Computed values

Compound & Space group & Case & Method & Result \\
\hline
silver antimony selenide & Pnma, no. 62 & on the lattice of AgSbS2 & HSE06 & calculated minimum direct band gap 1.688 eV \\
Al$_{3}$SnGd & I4mm, no. 107 & on the lattice of GdGaAl3 & HSE06 & electronic density of states near the Fermi level (within about 0.2 eV) 0.327 states/eV per atom; DOS spin polarization near E$_{F}$ 14.52 %; max. atomic spin moment m$_{s}$ 7.168 μB \\